Within r2SCAN+rVV10, rock-salt PbSe in Fm-3m (+0.5% biaxial strain in the (110) plane) is found to have a lowest ω$_{opt}$(Γ) (< 0 if imaginary) of 35.45 cm⁻¹.
Within PET-OMat-S (machine-learned potential), Na$_{2}$CuTaS$_{4}$ in I$\bar{4}$2m, no. 121 is found to have a lowest ω$_{opt}$(Γ) (< 0 if imaginary) of 70.60 cm⁻¹.
Within r2SCAN meta-GGA, Ca$_{3}$PBr$_{3}$ in Pm$\bar{3}$m, no. 221 (-1.5% [001] uniaxial strain) is found to have a lowest ω$_{opt}$(Γ) (< 0 if imaginary) of 41.78 cm⁻¹, a relative permittivity ε$_{r}$ (electronic contribution, averaged over directions) of 4.486 and a directionally averaged long-wavelength refractive index of 2.118.
Within r2SCAN meta-GGA, Cs$_{2}$Li$_{3}$I$_{5}$ in C2/m, no. 12 (pressure: 6 GPa) is found to have a lowest ω$_{opt}$(Γ) (< 0 if imaginary) of 45.48 cm⁻¹, a relative permittivity ε$_{r}$ (electronic contribution, averaged over directions) of 3.707 and a directionally averaged long-wavelength refractive index of 1.925.
Na$_{2}$HgSiS$_{2}$Se$_{2}$ in Fmm2, no. 42 was studied in HSE06 hybrid DFT, where its lowest ω$_{opt}$(Γ) (< 0 if imaginary) equals 31.30 cm⁻¹.
Within r2SCAN meta-GGA, La$_{3}$Ga$_{2}$ in I4/mmm, no. 139 ((001) biaxial strain, ε = +3%) is found to have a lowest ω$_{opt}$(Γ) (< 0 if imaginary) of 32.88 cm⁻¹.
CrAs2 in P-6m2 was studied in DFT (PBEsol), where its lowest ω$_{opt}$(Γ) (< 0 if imaginary) equals 168.2 cm⁻¹.
Within optPBE-vdW, SrAu$_{2}$Zn in R$\bar{3}$m, no. 166 is found to have a lowest ω$_{opt}$(Γ) (< 0 if imaginary) of 51.53 cm⁻¹.
ZrTi$_{2}$SnS$_{8}$ in P2/m, no. 10 was studied in r2SCAN+D3(BJ), where its lowest ω$_{opt}$(Γ) (< 0 if imaginary) equals -70.28 cm⁻¹.
Within HSE06 hybrid DFT, BSi2As in I-42d is found to have a lowest ω$_{opt}$(Γ) (< 0 if imaginary) of 157.3 cm⁻¹.
W$_{5}$Al in P4/mmm, no. 123 (fixed Cr$_{5}$Al cell) was studied in r2SCAN meta-GGA, where its lowest ω$_{opt}$(Γ) (< 0 if imaginary) equals 89.50 cm⁻¹.
Within r2SCAN meta-GGA, Co2CuAl in Fm-3m is found to have a lowest ω$_{opt}$(Γ) (< 0 if imaginary) of 205.3 cm⁻¹.